formula; method; electron barrier from the lower sheet into the upper [eV]
monolayer WSTe stacked on monolayer SnS; r2SCAN+rVV10 with HSE06 band edges; -0.0629
monolayer HfSe2 stacked on monolayer WSe2; r2SCAN+rVV10 with HSE06 band edges; -1.22
monolayer BiOCl stacked on monolayer HfNI; r2SCAN+rVV10 with HSE06 band edges; -0.852
monolayer BiOCl stacked on monolayer MoSe2; r2SCAN+rVV10 with HSE06 band edges; -0.841